| Compound | System | Theory | Work function [eV] |
|---|---|---|---|
| O2Zr3 | (10-11)-oriented film, thickness ≈ 12 Å, Hf substituted for the outermost Zr | DFT (r2SCAN) | 3.07 |